dissociation of adsorbed N2H4 into 2 adsorbed NH2 on Mo(110) at a Br precoverage of 3.6 nm⁻², surface cell area 1.12 nm² / harmonic transition-state theory on r2SCAN+rVV10//rev-vdW-DF2 (remark: the same calculation in rev-vdW-DF2 missed its lab check on clean surfaces' barriers) / decadic logarithm of the forward rate coefficient in s⁻¹ at 200 °C 9.9 / decadic logarithm of the forward rate coefficient in s⁻¹ at 300 °C 10.5 / decadic logarithm of the forward rate coefficient in s⁻¹ at 400 °C 11.0 / log10 kb (s⁻¹ per site, unit coverages) at 300 °C -13.9
gas-phase dissociation Ta(O)H(OiPr)2 → TaH(OiPr)2 + O / B2GP-PLYP-D3(BJ)//ωB97X-D3(BJ) (remark: not checked against measurements; a ground state's spin is unsure) / bond dissociation energy (BDE) at 0 K 8.61 eV
amorphous In-Ga-Zn oxide (In:Ga:Zn = 4:1:1), In atom (with a share of the trapped electrons; neighbours O at 2.06, 2.20, 2.25 and 2.38 Å; nearest metal In at 2.92 Å; 1.62 Å from the defect) at an O vacancy holding one H (charge -1; as H on metal; the missing O was bonded to 3 In and 1 Ga; nearest metals In at 1.6 Å, In at 1.7 Å, In at 2.5 Å, In at 3.3 Å and In at 3.4 Å) / r²SCAN (remark: not checked against measurements; a learned potential made the glass; it may ionize in a larger cell; metals trap two of the electrons, and in HSE06 such forms are almost never as stable as charge +1; without the cell's charged background, about 0.2 eV higher per unit of positive charge; with the core hole its sign may differ) / initial-state In 1s core-level shift (CLS) from the mean In binding energy in the defect-free film -0.12 eV / change in the atom's initial-state In 1s binding energy on introducing the defect -0.12 eV
bare TiN(100) versus amorphous SiO2 with 4.1 OH per nm², initial uptake of MoCl5 after the inhibitor trimethoxy(propyl)silane (100 Pa; a layer with a one-molecule gap in each cell wherever it stays), precursor at 10 Pa / transition-state theory on optB88-vdW//r2SCAN+rVV10 (no better than guessing on published processes) (remark: r2SCAN+rVV10 missed its lab check on sticking probabilities; first steps on ideal surfaces, not a film's selectivity; one patch of a glass that a learned potential made; the slab has a lower form; this approach missed its lab check on selectivity; uptake on SiO2 may be too low; uptake on TiN(100) may be too high) / log₁₀ of the uptake selectivity ratio, TiN(100) over SiO₂, at 250 °C 2.3 / log₁₀ of the uptake selectivity ratio, TiN(100) over SiO₂, at 400 °C 2.9 / log₁₀ of the uptake selectivity ratio, TiN(100) over SiO₂, at 550 °C 1.0
gaseous [CuBr]2, name: copper monobromide dimer / PBE0-D3(BJ)//ωB97X-D3(BJ) / vertical ionization energy 8.89 eV
product complex of the gas-phase silylation CoCp(CO)2 + SiH4 → Co(SiH3)(CO)2 + CpH, singlet state / ωB97X-D3(BJ) / d(Co–C) for the bond broken by the reaction 2.00 angstrom / Mayer bond order for the cobalt–carbon bond that undergoes cleavage in the reaction 2.20 / d(H–Si) for the bond broken by the reaction 4.72 angstrom / Mayer bond order for the hydrogen–silicon bond that undergoes cleavage in the reaction 0.00 / d(Co–Si) for the bond formed by the reaction 2.26 angstrom / cobalt-silicon bond order from Mayer analysis for the bond that the reaction forms 0.79
amorphous In-Ga oxide (In:Ga = 3:1), O atom (bonded to 4 In at 2.13 to 2.29 Å), defect-free, quenched sample 2 / r²SCAN (remark: such values missed their lab check; a learned potential made the glass) / electric quadrupole coupling constant C_Q of the O-17 nucleus -2.56 MHz / EFG tensor asymmetry 0.60
near-interface regular oxygen atom, a-Al₂O₃ on a-InGa₃Zn₂O₈, 0.3 Å into the amorphous InGa3Zn2O8 from interface 1, total charge +1, reaction: O-H → H on another O, sought towards the channel's middle / HISS (remark: one path at one site in one model; not checked against measurements) / forward activation energy 0.36 eV / backward barrier 0.78 eV / ΔE_rxn -0.41 eV